formula & case & functional & remark & result \\
\hline
gaseous Si(nPr)F2 & name: difluoro(propyl)silicon & ωB97X-D3(BJ) & - & ZPVE 2.729 eV \\
gaseous PtO2 & name: platinum dioxide & ωB97X-D3(BJ) & - & ZPVE 0.129 eV \\
gaseous Mg(NH2)(OiPr)⁺ & doublet, cation of: amido(isopropoxo)magnesium & ωB97X-D3(BJ) & - & ZPVE 3.322 eV \\
gaseous SiMeCl⁻ & doublet, anion of: chloro(methyl)silicon & ωB97X-D3(BJ) & - & ZPVE 0.999 eV; lowest harmonic frequency 178 cm-1; maximum harmonic vibrational wavenumber 3081 cm-1 \\
gaseous Ru(acac)(cod) & name: (acetylacetonato)(1,5-cyclooctadiene)ruthenium & ωB97X-D3(BJ) & - & ZPVE 8.127 eV \\
gaseous SeHF⁺ & doublet, cation of: fluorohydridoselenium & ωB97X-D3(BJ) & - & ZPVE 0.255 eV \\
gaseous Ni(CO)3(NH3) & name: amminetricarbonylnickel & ωB97X-D3(BJ) & - & ZPVE 1.696 eV \\
gaseous AlMe2Et⁻ & doublet, anion of: ethyldimethylaluminium & ωB97X-D3(BJ) & the ion is at best metastable & ZPVE 3.646 eV \\